According to r2SCAN, Pd2ZrIn (Fm-3m) has a calculated density of 9.76 g/cc, an atomization energy per atom of 4.82 eV per atom and an electronic DOS g(E$_{F}$) of 0.655 per eV per atom.

At the r2SCAN level, Y2Co3Ru3B4 (P2/m) shows a calculated density of 8.08 g/cc, a formation energy with respect to competing phases of 36 meV/atom, an atomization energy per atom of 5.96 eV per atom and an electronic DOS g(E$_{F}$) of 0.45 per eV per atom.

At the r2SCAN+U level, V$_{16}$Zn$_{15}$MgO$_{48}$ (P1) shows a calculated density of 4.98 g/cc and a formation energy with respect to competing phases of 29 meV/atom.

According to r2SCAN+rVV10, Ag$_{4}$Mg$_{2}$Sr (I4/mmm) has a calculated density of 6.44 g/cc, a formation energy with respect to competing phases of 16 meV/atom, an atomization energy per atom of 2.82 eV per atom and an electronic DOS g(E$_{F}$) of 0.38 per eV per atom.

At the r2SCAN level, Ag$_{16}$Hg$_{8}$Ge$_{7}$IrS$_{32}$ (P1) shows a calculated density of 5.68 g/cc, a formation energy with respect to competing phases of 35 meV/atom, an atomization energy per atom of 3.05 eV per atom and an electronic DOS g(E$_{F}$) of 0.00 per eV per atom.

According to r2SCAN, L12 uranium trialuminide (spin-unpolarized) has a calculated density of 7.04 g/cc, an atomization energy per atom of 4.14 eV per atom and an electronic DOS g(E$_{F}$) of 1.774 per eV per atom. Measurements on UAl3 (Pm-3m) find a density of 6.8 g/cm³ (theoretical density).

According to r2SCAN0, Ag8Bi7OsF32 (C2/m) has a calculated density of 7.23 g/cc.

According to r2SCAN+rVV10, CdMg$_{3}$Se$_{4}$ (P$\bar{4}$3m) has a calculated density of 3.91 g/cc, a formation energy with respect to competing phases of 19 meV/atom and an atomization energy per atom of 3.47 eV per atom.

At the r2SCAN+rVV10 level, AlCdCuTe$_{3}$ (C222$_{1}$) shows a calculated density of 5.52 g/cc, a formation energy with respect to competing phases of 13 meV/atom and an atomization energy per atom of 3.21 eV per atom.

At the r2SCAN level, GaFe$_{4}$ (I4/m) shows a calculated density of 8.00 g/cc, a formation energy with respect to competing phases of 69 meV/atom, an atomization energy per atom of 4.33 eV per atom and an electronic DOS g(E$_{F}$) of 0.62 per eV per atom.

According to r2SCAN+rVV10, BaLaCuSe3 (Pnma) has a calculated density of 5.76 g/cc, a formation energy with respect to competing phases of -45 meV/atom and an atomization energy per atom of 4.98 eV per atom.

At the r2SCAN level, normal spinel lithium tetrachlorozincate shows a calculated density of 2.67 g/cc, a formation energy with respect to competing phases of -4 meV/atom and an atomization energy per atom of 3.18 eV per atom.

At the r2SCAN level, TiTbSi (P4/nmm) shows a calculated density of 6.26 g/cc, a formation energy with respect to competing phases of -33 meV/atom and an electronic DOS g(E$_{F}$) of 0.41 per eV per atom.

At the r2SCAN level, RuMnCaGe$_{2}$ (I$\bar{4}$m2) shows a calculated density of 6.33 g/cc, a formation energy with respect to competing phases of 6 meV/atom, an atomization energy per atom of 4.41 eV per atom and an electronic DOS g(E$_{F}$) of 0.41 per eV per atom.

At the r2SCAN level, AgCoHf$_{4}$ (P4/mmm) shows a calculated density of 12.74 g/cc, a formation energy with respect to competing phases of 22 meV/atom, an atomization energy per atom of 5.68 eV per atom and an electronic DOS g(E$_{F}$) of 0.54 per eV per atom.

According to HSEsol, Zn16Si16Sb31As (C2) has a calculated density of 5.21 g/cc and a formation energy with respect to competing phases of 41 meV/atom.